First-principles data

| formula | space group | method | result |
|---|---|---|---|
| BaGeS2 | Pmc21 | r2SCAN+rVV10 | barium electric field gradient (Vzz) -6.87 ×10²¹ V/m²; Ba quadrupolar asymmetry parameter ηQ 0.14; Ba quadrupolar coupling constant CQ (absolute value) 39.2 MHz; highest nuclear quadrupole resonance frequency of barium 19.7 MHz; germanium electric field gradient (Vzz) -16.7 ×10²¹ V/m²; Ge quadrupolar asymmetry parameter ηQ 0.09 |
| TiAgB | R-3m | r2SCAN | formation energy from the elements -0.5 eV atom⁻¹ |
| BaAu3Bi | C2/m | r2SCAN+rVV10 | perceptual lightness L* 78; a* (CIELAB colour) 3; b* value 5; C*ab 6 |
| RbCoZrS3 | P21/m | r2SCAN shifted to the HSE06 gap | refractive index at 589 nm for light polarized at 25° to a 2.42; principal refractive index at 589 nm (axis inclined 48° to c) 2.99; refractive index along the b axis at 589 nm 3.09 |
| SrPt2Zn2 | I4/mmm | r2SCAN | stiffness coefficient c11 132 GPa; stiffness coefficient c12 64.8 GPa; stiffness coefficient c13 94.5 GPa; stiffness coefficient c33 144 GPa; stiffness coefficient c44 34.9 GPa; stiffness coefficient c66 23.7 GPa |
| 9R perovskite barium metasilicate | - | r2SCAN | Ba 5p PDOS per atom integrated over occupied states 5.9; occupied Ba 5p band center relative to the valence band maximum -10.49 eV; Si 3p PDOS per atom integrated over occupied states 0.9; occupied Si 3p band center relative to the valence band maximum -5.01 eV; O 2p PDOS per atom integrated over occupied states 5.2; occupied O 2p band center relative to the valence band maximum -2.77 eV |
| ordered PtIn0.5Ga0.5 | Pmmn | r2SCAN | shortest Pt–Ga distance 2.54 Å; shortest Pt–In distance 2.77 Å |
| NH4Fe(HPO3)2 | P63mc | r2SCAN+U+rVV10 shifted to the HSE06 gap | real part of the refractive index at 589 nm with the electric field perpendicular to c 1.74; refractive index along the c axis at 589 nm 1.66 |
| K3GdBr6 | C2 | r2SCAN+rVV10 shifted to the HSE06 gap | energy at which direct absorption first reaches 1 per micrometre 5.66 eV; calculated absorption edge offset above Eg 0.11 eV; energy at which direct absorption first reaches 10 per micrometre 6.88 eV; α at 589 nm (direct transitions only) 0.00 per μm; ideal PCE at 0.5 μm absorber thickness (direct transitions only) 0.0 % |
| Zn3Fe2Al4O12 | C2/m | r2SCAN+U | formation energy from the elements -2.5 eV atom⁻¹ |
| La3Fe2Si4 | C2/m | r2SCAN | magnetic moment 0.0 μB/atom |
| AlPSe4 | P222 | r2SCAN+rVV10 | me* 1.90 m₀ |
| demicheleite-(Br) (bismuth sulfobromide) | - | r2SCAN+rVV10 | average Bader charge of Bi 1.40 e; average Bader charge of S -0.82 e; average Bader charge of Br -0.58 e |
| LaBiCu2O2Te2 | P4mm | r2SCAN | shortest Bi–O distance 2.35 Å; shortest La–O distance 2.40 Å; shortest Cu–Te distance 2.64 Å |
| MAX-phase V2GaN | - | r2SCAN | formation energy from the elements -0.9 eV atom⁻¹ |
| SrRu2Al10 | Cmcm | r2SCAN | imaginary part of the interband dielectric function at 0.5 eV 48; imaginary part of the interband dielectric function at 0.75 eV 35; imaginary part of the interband dielectric function at 1 eV 26; imaginary part of the interband dielectric function at 1.25 eV 23; imaginary part of the interband dielectric function at 1.5 eV 23; imaginary part of the interband dielectric function at 2 eV 31 |
| LiBaBiSe3 | P21/m | r2SCAN with spin–orbit coupling | magnitude of the valence-band spin splitting 0.00 meV; valence-band spin-splitting strength αv 0.00 eV Å; conduction-band spin splitting 0.00 meV; spin-splitting coefficient α for conduction electrons 0.00 eV Å |
| CsSr2PaO5 | Immm | r2SCAN | formation energy from the elements -3.2 eV atom⁻¹ |
| BaPbOsO6 | P312 | r2SCAN shifted to the HSE06 gap | real part of the refractive index at 589 nm with the electric field perpendicular to c 0.16; refractive index along the c axis at 589 nm 2.55 |
| BaMgPd2Ga2 | P-3m1 | r2SCAN | shear modulus of elasticity 28.1 GPa; elastic modulus (E) 73.3 GPa; Poisson ratio (ν) 0.31; ρ_calc 6.50 g/cc; K 61.8 GPa; universal anisotropy index A^U 1.3 |
| PbLu2Te4 | P2/m | r2SCAN with spin–orbit coupling | depth of the split-off band below the valence-band maximum 0.69 eV; magnitude of the valence-band spin splitting 0.00 meV; valence-band spin-splitting strength αv 0.00 eV Å; conduction-band spin splitting 0.00 meV; spin-splitting coefficient α for conduction electrons 0.00 eV Å |
| K2CuP2O7 | Pnma | r2SCAN+U | Bader volume averaged over K sites 19.0 Å³; Bader volume averaged over Cu sites 11.2 Å³; Bader volume averaged over P sites 2.9 Å³; Bader volume averaged over O sites 16.6 Å³ |
| ZrNb2C2 | Immm | r2SCAN | bulk elastic modulus 204 GPa |
| Na2PO2N | Cmc21 | r2SCAN shifted to the HSE06 gap | refractive index at 589 nm for light polarized along a 1.59; refractive index along the b axis at 589 nm 1.62; refractive index along the c axis at 589 nm 1.64 |